Computed values

GaS/α-In2Se3 heterostructure (monolayer on polar monolayer), (2×2)/(√3×√3)R30° supercell, polar layer strained to match, polarization pointing away from GaS on its octahedral side by optB86b-vdW (remark: not checked against measurements) -> valence band maximum of GaS relative to the vacuum level below the polar layer -5.261 eV